Computed values

- rutile TaO2 (P42/mnm): r2SCAN meta-GGA heat of formation -2.83 eV atom⁻¹